Computed values

| Compound | System | Functional | Remark | QTAIM charge of Mg [e] | net magnetic moment (spin) [μB] |
|---|---|---|---|---|---|
| Mg interstitial in a-Si4O5N2 | charge state +2, averaged over the lowest-energy site in each cell | r2SCAN meta-GGA | a learned potential made the glass | 1.77 | 0.0 |